Computed values

Within RPBE//rev-vdW-DF2, the reaction Ir(EtCp)(chd)* + O* → Ir(cyclo[CH2CHCHCHCHCH])(EtCp)* + OH* on Ir(100) (chd: 1,3-cyclohexadiene) (remark: this method puts whole depositions too far uphill; an adsorbed state has a lower form, perhaps behind a barrier; an adsorbate's ring lies on the surface, and has nearly left its metal) is found to have a reaction energy (each species adsorbed separately) of -2.49 eV.

Within optB88-vdW//rev-vdW-DF2, the reaction O2* → 2 O* on Ru(10-15) precovered with 0.6 cymene per nm² (1.69 nm² cell, cymene: p-cymene) (remark: not checked against measurements; an adsorbed state may be short-lived; it may split as it lands; the search may have missed a lower arrangement of the layer) is found to have a reaction energy (each species adsorbed separately) of -3.50 eV.